Calculated properties

Formula & Symmetry & System & Theory & Remark & Result & observed \\
\hline
Zr$_2$FePtSb$_2$ & I-42d & neutral antisite iron on the platinum sublattice ($\mathrm{Fe_{Pt}}$), 24-site supercell & PBEsol+SOC & doubtful & total magnetization of the cell 1.952 μB & - \\
Heusler Co$_{2}$MnSi & - & - & LDA & - & N(E) within ~0.4 eV of E$_{F}$ 0.492 states/eV per atom; spin polarization near E$_{F}$ 29.29 %; largest atomic spin magnetic moment 2.838 μB & ordered moment 3.57 μB (Heusler, for Mn) \\
ZnMoNb$_{2}$(1 1 0) surface & P4/mmm & 11.5 Å thick film & PBEsol & - & vacuum work function 4.79 eV & - \\
Al$_{4}$N$_{2}$PAs(11-20) surface & P3m1 & 5.3 Å thick film & HSE06 & - & calculated lowest direct bandgap 2.278 eV & - \\
Ti$_{2}$Mg$_{2}$BaO$_{7}$ & Cmm2 & - & HSE06 & - & average volume per atom 11.6 Å3/atom & - \\
FeNb$_{2}$ & I4/mmm & - & MEAM (force field) & - & polycrystalline shear modulus in the Voigt-Reuss-Hill approximation 49.76 GPa; Young's modulus E in the Hill approximation 136.5 GPa; elastic stiffness c11 253.9 GPa; elastic stiffness c12 146.9 GPa; elastic stiffness c13 141.2 GPa; elastic stiffness c33 231.0 GPa & - \\
SnVS$_{3}$Te & P3m1 & - & PBEsol+DMFT & - & long-time d-shell moment in the paramagnet (maximum over sites) 1.219 μB; largest unscreened (instantaneous) d-shell local moment 2.123 μB & - \\
SrPt6Ga4 & P-6m2 & neutral C interstitial, 33-atom cell, from the pure elements & PET-MAD-S 1.6 (machine-learned potential) & - & defect formation enthalpy ΔH$_{f}$ 2.97 eV & - \\
BaCaMn$_2$O$_5$ & P4/mmm & sodium incorporated on the calcium sublattice ($\mathrm{Na_{Ca}}$), on 1 of 4 sublattice sites & PBEsol+DMFT & not the ground state & long-time d-shell moment in the paramagnet (maximum over sites) 3.719 μB; largest unscreened (instantaneous) d-shell local moment 3.837 μB & - \\
Au$_{2}$Mg$_{2}$Ba & I4/mmm & Li-on-Au substitution, substitution level 1/10 & r2SCAN & - & N(E) within ~0.4 eV of E$_{F}$ 0.494 states/eV per atom & - \\
ordered MgSe$_{0.5}$Te$_{0.5}$ & R-3m & - & LDA & - & calculated band gap E$_{g}$ 0.39 eV & - \\
SrNiO3 & Pnma & (001) surface, 5.3 Å film & PBEsol+DMFT & - & long-time d-shell moment in the paramagnet (maximum over sites) 0.000 μB; largest unscreened (instantaneous) d-shell local moment 1.271 μB & - \\